Calculated properties

triclinic C7H8ClCuN3O2 (space group #2) / r2SCAN+rVV10 / electrons per atom (filled shells, N 2p) 3.6 / band centre from the valence band top (filled shells, N 2p) -5.48 eV / electrons per atom (filled shells, H 1s) 0.7 / band centre from the valence band top (filled shells, H 1s) -6.29 eV / electrons per atom (filled shells, Cl 3p) 5.6 / band centre from the valence band top (filled shells, Cl 3p) -2.03 eV
RbVWO6 (space group P312) / r2SCAN / calculated least direct gap 2.29 eV / calculated band gap with spin-orbit coupling 2.04 eV
monoclinic K3 Na1 S6 U2 (space group #12) / r2SCAN+rVV10 / plasma frequency 0.35 eV / rms Fermi velocity 1.09 ×10⁵ m/s / resistivity times mean free path 451 ×10⁻¹⁶ Ω m² / lowest plasma frequency 0.07 eV / highest plasma frequency 0.46 eV / resistivity times mean free path along best axis 270 ×10⁻¹⁶ Ω m²
monoclinic Hf1 Se3 Tl2 (space group #11) / r2SCAN+rVV10 / nearest neighbours (Hf–Se) 2.58 Å / nearest neighbours (Tl–Se) 3.07 Å
rhombohedral O12 Pu6 V1 (space group #148) / r2SCAN / net magnetic moment 1.53 μB/atom
Mg2TeSe (space group I-42d) / r2SCAN+rVV10 / gap slope with pressure 104 meV/GPa / calculated gap slope with log volume -4.62 eV / calculated least direct gap slope with log volume -4.62 eV / hydrostatic bulk modulus 44.4 GPa
tetragonal Bi1 Mn1 Rb1 (space group #129) / r2SCAN+rVV10 / volume 32.9 Å³/atom
orthorhombic Ag2 Cr1 F8 Ga1 (space group #65) / r2SCAN+U / mean Bader charge (Ag) 0.83 e / mean Bader charge (Ga) 2.19 e / mean Bader charge (Cr) 2.05 e / mean Bader charge (F) -0.74 e
monoclinic Mg1 O14 P4 V3 (space group #14) / r2SCAN+U / net magnetic moment 0.00 μB/atom
trigonal Ca1 O6 Pa1 W1 (space group #163) / HSE06 / calculated band gap 1.24 eV
hexagonal Cu3 Y1 Zn2 (space group #191) / r2SCAN / field gradient Vzz (Y) 1.40 ×10²¹ V/m² / field gradient's asymmetry (Y) 0.00 / field gradient Vzz (Cu) -1.90 ×10²¹ V/m² / field gradient's asymmetry (Cu) 0.94 / quadrupole coupling size (Cu) 10.1 MHz / highest NQR line (Cu) 5.74 MHz
monoclinic KVO2(SeO4)·3H2O (space group #4) / r2SCAN shifted to the HSE06 gap / onset of direct absorption at 1 per μm 4.97 eV / calculated onset above band gap 0.37 eV / onset of direct absorption at 10 per μm 5.46 eV / direct absorption at 589 nm 0.00 per μm / efficiency of an ideal solar cell 0.5 μm thick by direct absorption 0.0 %
monoclinic Al13 Os4 (space group #12) / r2SCAN / elastic constant (C11) 297 GPa / elastic constant (C12) 112 GPa / elastic constant (C13) 67.6 GPa / elastic constant (C22) 314 GPa / elastic constant (C23) 89.8 GPa / elastic constant (C33) 297 GPa
triclinic C13H13F3N2O2 (space group #2) / r2SCAN+rVV10 / electrons per atom (filled shells, C 2p) 2.6 / band centre from the valence band top (filled shells, C 2p) -5.38 eV / electrons per atom (filled shells, H 1s) 0.7 / band centre from the valence band top (filled shells, H 1s) -5.79 eV / electrons per atom (filled shells, O 2p) 4.5 / band centre from the valence band top (filled shells, O 2p) -4.09 eV
monoclinic Ca3 Si2 Zn2 (space group #12) / r2SCAN / elastic constant (C44) 40.0 GPa / elastic constant (C55) 32.1 GPa / elastic constant (C66) 36.8 GPa / elastic constant (C15) 16.7 GPa / elastic constant (C25) -5.2 GPa / elastic constant (C35) 21.7 GPa
RbAu5 (space group P6/mmm) / r2SCAN / states at Fermi level with spin-orbit coupling 0.23 per eV per atom
orthorhombic Al1 Fe5 Y1 (space group #62) / r2SCAN / magnetisation 1.32 T / spin polarisation at Fermi level -23 %
tetragonal Ge6 Ir4 Y1 (space group #121) / r2SCAN / elastic constant (C11) 291 GPa / elastic constant (C12) 98.3 GPa / elastic constant (C13) 106 GPa / elastic constant (C33) 311 GPa / elastic constant (C44) 80.0 GPa / elastic constant (C66) 34.8 GPa
triclinic Al4 Cu7 Zn1 (space group #2) / r2SCAN / shear modulus 46.4 GPa / Young's modulus 125 GPa / Poisson ratio 0.35 / density 6.78 g/cm³ / hydrostatic bulk modulus 138 GPa / universal anisotropy index 15
tetragonal Cu1 Pd1 Pt1 Rh1 (space group #99) / r2SCAN / plasma frequency 6.16 eV / rms Fermi velocity 5.91 ×10⁵ m/s / resistivity times mean free path 8.83 ×10⁻¹⁶ Ω m² / lowest plasma frequency 5.46 eV / highest plasma frequency 6.48 eV / resistivity times mean free path along best axis 7.74 ×10⁻¹⁶ Ω m²
orthorhombic Fe4 Ge4 U3 (space group #71) / r2SCAN / states at Fermi level with spin-orbit coupling 0.93 per eV per atom
La2ScSnO (space group P4/mmm) / r2SCAN / elastic constant (C11) 118 GPa / elastic constant (C12) 12.4 GPa / elastic constant (C13) 63.6 GPa / elastic constant (C33) 158 GPa / elastic constant (C44) 52.2 GPa / elastic constant (C66) 11.1 GPa
TaAgAl (space group P21/m) / r2SCAN / colour CIELAB (L*) 78 / colour CIELAB (a*) -3 / colour CIELAB (b*) 4 / colour CIELAB (C*) 5
orthorhombic Co2 Ge3 Sm3 (space group #63) / r2SCAN (remark: metallic, and in good metals electrons carry most of the heat) / bulk over shear modulus 1.61 / longitudinal sound speed 4.49 km/s / transverse sound speed 2.62 km/s / mean sound speed 2.90 km/s / Debye temperature 318 K / minimum lattice thermal conductivity 0.73 W/(m K)